Computed values

r2SCAN meta-GGA run on ordered Mg0.5Cd0.5O [R3m, No. 160], (0001)-plane biaxial strain: +1.2% finished: lattice parameter a = 3.413 Å, c = 16.92 Å, mass density = 4.923 g/cm3, average nearest-neighbor distance ⟨dNN⟩ = 2.028 Å, min. O–1NN distance = 1.943 Å, maximum first-shell O–neighbour separation r_max = 2.209 Å
DFT (PBEsol) run on Ti3Si4C7 [R3m] (remark: doubtful) finished: electron band mass = 0.77 mₑ